{"compound": "bare (110)-oriented molybdenum surface", "system": "surface Mo atom (bonded to H and 10 Mo, and to 2 C of the adsorbate; 0.1 Å above the adsorbate-free surface's top heavy atom) beside the adsorbed product of the step Et* → CH2=CH2* + H* (earlier: Et is adsorbed alone), 0.89 nm⁻² coverage", "method": "RPBE ΔSCF on r2SCAN+rVV10 geometries", "remark": "the product may have lower forms", "Mo 3d5/2 core-level binding energy relative to EF (calibrated against one experimental peak) [eV]": 227.86, "Mo 3d5/2 binding energy shift relative to the substrate peak [eV]": -0.03}
{"compound": "polar orthorhombic (Pca21) Hf0.5Zr0.5O2 with Si on 6.25% of the cation sites", "system": "stress-free, one quasi-random Hf15Zr15Si2O64 cell, uniform polarization reversal with the polar and spacer layers swapping roles", "method": "LDA", "remark": "not checked against measurements", "ΔE between final and initial polarization states, E_final − E_initial, with dopants kept on their original sites [meV per formula unit]": -2.2, "c-axis spontaneous polarization, half the polarization change on switching [μC/cm2]": 44.7}
{"compound": "amorphous MoO3 with 4.1 OH per nm² (a model of molybdenum's native oxide)", "system": "reaction O-H* + HfCl4 → O-HfCl3* + HCl at a full inhibitor layer of aniline (bound by aniline + OH* → C6H6N* + H2O; 2.7 per nm²), 1.46 nm² cell", "method": "optB88-vdW//r2SCAN+rVV10", "remark": "not checked against measurements; a structure isn't fully relaxed; one patch of a glass that a learned potential made", "reaction energy between isolated reactants and isolated products [eV]": -0.78}
{"compound": "[Hg(NH3)(OH)(H2O)2]⁺(aq)", "system": "distorted seesaw, singlet", "method": "B3LYP-D4/C-PCM with no outer waters", "d(Hg–NH3) [Å]": 2.101, "Hg–OOH distance [Å]": 2.011, "shortest Hg–O(water) distance [Å]": 2.744, "Hg–H2O bond length (max) [Å]": 2.751}
{"compound": "bare (111)-oriented copper surface", "system": "ordered monolayer of the thiol C6H5F9S (R-SH → RS* + ½ H2, R = 1H,1H,2H,2H-perfluorohexyl), coverage 3.64 molecules nm⁻², 2 per surface cell", "method": "rev-vdW-DF2", "remark": "this kind of calculation missed its lab check; without the metal adatoms that real thiolates bind; such tilts were far too large", "mean polar angle of the tail axes w.r.t. the surface normal [degrees]": 35.5}
{"compound": "a-In–Ga–Zn–O with cation ratio In:Ga:Zn = 2:1:1", "system": "O atom (bonded to 3 In and 1 Zn; 3.67 Å from the defect) at interstitial H (charge +1; as a hydroxyl; nearest metals Zn at 2.5 Å, Ga at 2.5 Å, In at 2.6 Å, Ga at 2.7 Å and In at 2.8 Å)", "method": "LAK on r2SCAN geometries", "remark": "such values missed their lab check; a learned potential made the glass", "¹⁷O quadrupolar coupling constant C_Q [MHz]": -1.61}
{"compound": "a-In–Ga–Zn–O with cation ratio In:Ga:Zn = 1:4:1", "system": "Zn atom (bonded to 4 O; 2.53 Å from the defect) at interstitial H (charge -1; as a hydroxyl; nearest metals Ga at 2.4 Å, Zn at 2.5 Å, Zn at 2.5 Å, Ga at 2.8 Å and In at 3.0 Å)", "method": "LAK on r2SCAN geometries", "remark": "such values missed their lab check; a learned potential made the glass; it may ionize in a larger cell; metals trap two of the electrons, and in HSE06 such forms are almost never as stable as charge +1", "⁶⁷Zn quadrupole coupling C_Q (eQV_zz/h) [MHz]": 40.3}
{"compound": "monoclinic HfO2", "system": "O-site P, O site with Hf coordination number 3 and average bond distance 2.08 Å, supercell moment 0 μB for charge +7, 1 μB for charge +6", "method": "HSE06", "remark": "it has rearranged away from the named sites; one charge is never the lowest (negative U); an unsure charge correction", "transition level ε(+7/+6) measured from the VBM [eV]": 2.89, "transition level ε(+7/+6) measured down from the CBM [eV]": 2.83}
{"compound": "Al-doped 4H-SiC (P6₃mc, 1.56% of C sites substituted, 7.6×10²⁰ cm⁻³)", "system": "periodically repeated neutral dopants, h site coordinated by 4 Si, r2SCAN lattice constants of the pristine host, site symmetry 3m, no SOC", "method": "TASK on r2SCAN geometries", "remark": "not checked against measurements; another form is close in energy, and other methods may prefer it", "ΔE_VBM (doped minus undoped, host cores aligned) [eV]": -0.122, "VBM spectral weight [%]": 82, "Al share of the VB edge [%]": 0.5, "valence band edge spin splitting (minority minus majority) [eV]": 0.017, "shift of the conduction band minimum on doping, referenced to the host atomic cores [eV]": -0.014, "spectral weight PKm(k) of the conduction band edge state [%]": 96}
{"compound": "amorphous Al2O3 surface with an OH density of 7.2 nm⁻²", "system": "reaction O-H* + MoCl5 → O-MoCl4* + HCl at a full inhibitor layer of aniline (bound by aniline + OH* → C6H6N* + H2O; 4.5 per nm²), 1.11 nm² supercell, gas pressure 10 Pa", "method": "transition-state theory on optB88-vdW//r2SCAN+rVV10", "remark": "not checked against measurements; from a constrained structure, not a true saddle; one patch of a glass that a learned potential made; the final products' energy is unknown; the slab has a lower form; with estimated vibrations", "log10 of the net rate per site in s⁻¹ at 250 °C, ignoring competing reactions": -37.6, "log10 of the net rate per site in s⁻¹ at 400 °C, ignoring competing reactions": -29.8, "log10 of the net rate per site in s⁻¹ at 550 °C, ignoring competing reactions": -24.7}
{"compound": "LuSi", "space_group": "Cmcm, no. 63", "system": "V_LuV_Si", "method": "RPBE", "remark": "not checked against measurements", "pair binding energy (Si vacancy and Lu vacancy, > 0 is attractive) [eV]": 0.66}
{"compound": "gas-phase dissociation AlH(NEtMe) → AlH + NEtMe", "method": "PBE0-D3(BJ)//ωB97X-D3(BJ)", "remark": "not checked against measurements", "BDE at 0 K [eV]": 2.49}
{"compound": "second transition state in the aqueous cleavage of the Ge-N bond of Ge(OH)3-NHGeH3 (a cluster model of germanium oxynitride) by HCl", "system": "3 further explicit waters, etchant at 1 mol/L, its parts already together, associative path; at this point: Ge-N breaks", "method": "ωB97M-V/SMD//B3LYP-D4", "Ge-N Wiberg bond order (bond to the leaving group)": 0.10, "IAO net charge q(Ge) of the central atom [e]": 1.60, "IAO-derived partial atomic charge on the N being displaced [e]": -0.94}
{"compound": "glassy SiO2 of low density", "system": "one HF molecule, at the migration bottleneck of one glass model, inside a ring with 13 Si and 13 O members, centred 2.92 Å from the nearest atom before gas insertion, tightest contact 2.60 Å from guest H to host O", "method": "rev-vdW-DF2 on r2SCAN+rVV10 geometries", "remark": "not checked against measurements; the glass is a bond-switching model; a lower path may be missing", "activation energy of permeability (peak of the lowest-barrier path across the glass, gas-phase reference) [eV]": -0.19, "migration energy Em (deepest site to the peak of the lowest-barrier path across the glass) [eV]": 0.25}
{"compound": "Si", "system": "Pt substitutional adjacent to a N substitutional, charge 0, spin 1/2, about C1 symmetry, nucleus: Si with 1 Pt at 2.34 Å and 3 Si at 2.35 to 2.40 Å, 2.34 Å from the atom with the most spin", "method": "r2SCAN on HSE06 geometries", "remark": "this charge is never the stable one", "Voronoi spin population of the atom [electrons]": 0.071}
{"compound": "Y substituting for Zr at the 180° domain wall on (100) in ferroelectric orthorhombic (Pca2_1) ZrO2", "system": "defect at (0, 0, 0) of the nonpolar prototype cell, charge state -1, one per 51 Å² of a wall that preserves the tetragonal pattern and polar-layer registry", "method": "HSE06 on r2SCAN+rVV10 geometries", "remark": "not checked against measurements; the fixed cell favours places midway through a step; uncorrected for its images' field, which can attract the wall", "Eb to the domain wall (positive if attractive) [eV]": 0.063}
{"compound": "glassy Si4O5N2", "system": "one H2O molecule, closest guest–host pair H···O at 1.88 Å, in one cell's bottleneck, bounded by a ring of 6 Si, 1 N and 5 O and centred 1.91 Å from the nearest atom of the glass without the guest", "method": "r2SCAN on r2SCAN+rVV10 geometries", "remark": "not checked against measurements; a learned potential made the glass; for the intact gas, which may also react with the glass", "activation energy of permeability (peak of the lowest-barrier path across the glass, gas-phase reference) [eV]": 0.89, "migration energy Em (deepest site to the peak of the lowest-barrier path across the glass) [eV]": 1.32}
{"compound": "a-In–Ga–Zn–O with cation ratio In:Ga:Zn = 5:1:6", "system": "O atom (bonded to 2 In and 1 Zn; to 2 In and 2 Zn without the defect; 1.79 Å from the defect) at an O vacancy (charge +2; the missing O was bonded to 2 In and 2 Zn; nearest metals In at 2.5 Å, Zn at 2.6 Å, Zn at 2.6 Å, Zn at 2.6 Å and In at 2.7 Å)", "method": "HSE06 on r2SCAN geometries", "remark": "such values missed their lab check; a learned potential made the glass", "¹⁷O quadrupolar coupling constant C_Q [MHz]": 3.82}
{"compound": "hydrogen atom adsorbed on the clean (110) facet of GaAs", "system": "adsorbate density 0.74 nm^-2", "method": "ωB97M-V//r2SCAN+rVV10", "remark": "the same calculation in r2SCAN+rVV10 missed its lab check", "binding energy to the surface (negative if bound) [eV]": -1.56, "adsorption energy referenced to half a gas-phase H2 molecule [eV]": 0.79}
{"compound": "amorphous Ga-Zn oxide (Ga:Zn = 2:1)", "system": "Zn atom (neighbours O at 1.89, 1.94 and 1.98 Å; nearest metal Ga at 2.80 Å; 1.93 Å from the defect) at an O vacancy (charge +1; the missing O was bonded to 2 Ga and 1 Zn; nearest metals Zn at 1.9 Å, Ga at 2.1 Å, Ga at 2.3 Å, Ga at 3.5 Å and Zn at 3.8 Å)", "method": "LAK on r2SCAN geometries", "remark": "not checked against measurements; a learned potential made the glass; the isotropic part lacks core polarization; this form is never the stable one in HSE06", "Fermi contact term a_iso for ⁶⁷Zn [MHz]": 113, "principal ⁶⁷Zn hyperfine coupling constant of smallest magnitude [MHz]": 100, "principal ⁶⁷Zn HFCC (middle in magnitude) [MHz]": 105, "principal ⁶⁷Zn hyperfine coupling constant of largest magnitude [MHz]": 132}
{"compound": "non-crystalline InGaZnO4", "system": "Ga atom (bonded to 5 O at 1.88 to 2.00 Å), quenched, defect-free, sample ID 6", "method": "r2SCAN", "remark": "such values missed their lab check; a learned potential made the glass", "C_Q(⁷¹Ga) [MHz]": 16.6, "asymmetry parameter η of the electric field gradient tensor": 0.62}
{"compound": "a-In–Ga–Zn–O with cation ratio In:Ga:Zn = 1:3:2", "system": "In atom (bonded to 5 O and 1 H; to 6 O without the defect; 1.81 Å from the defect) at interstitial H (charge -1; as H on metal; nearest metals Zn at 1.7 Å, In at 1.8 Å, Ga at 2.8 Å, In at 3.2 Å and Zn at 3.2 Å)", "method": "r2SCAN", "remark": "not checked against measurements; a learned potential made the glass; the structure isn't a minimum in HSE06; usually not the lowest form at this charge; without the cell's charged background, about 0.2 eV higher per unit of positive charge; with the core hole its sign may differ", "In 1s binding energy shift in the initial-state approximation, relative to the In mean in the pristine film [eV]": -0.03, "initial-state contribution to the In 1s binding energy shift, referenced to the same atom with no defect present [eV]": 0.57}
{"compound": "bare (111)-oriented rhodium surface", "system": "surface Rh atom (bonded to 9 Rh, and to N of the adsorbate; 0.2 Å above the adsorbate-free surface's top heavy atom; one of 2 alike) beside intact adsorbed SiMe2(NMe2)2, 1.01 nm⁻² coverage", "method": "r2SCAN on r2SCAN+rVV10 geometries", "initial-state Bader charge of Rh (no core hole) [e]": 0.08, "QTAIM charge of Rh in the presence of the core hole, including the hole's charge [e]": -0.04}
{"compound": "aqueous-phase rupture of the Zr–O linkage in Zr(OH)3-OZr(OH)3, a cluster mimicking ZrO2, by HF2⁻ in the presence of NH4⁺", "system": "microsolvated by 3 additional H2O, c(preassociated etchant) = 1 mol/L, entering ligand first adds to the metal center", "method": "ωB97M-V/C-PCM//B3LYP-D4", "remark": "this method missed its lab check; the change with temperature is unreliable; rough, as its top isn't a saddle; the metal has fewer neighbors than in many solids, so may react far more easily than its film; the metal may hold too few waters; ωB97M-V's barriers on metals are below measured ones; forms with a further bridge, which can be much lower, were left out", "common logarithm of the transition-state theory (TST) rate per bond per second with 1 molar pre-associated etchant at 80 °C": 2.4}